- C30H34 (space group P-1): r2SCAN+rVV10 enthalpy of formation -0.03 eV atom⁻¹